{"compound": "Ba2AlNbO6 (barium aluminum niobate)", "space_group": "P4/mmm, No. 123", "method": "HSE12", "calculated smallest valence-to-conduction band gap at the same k-point [eV]": 2.585}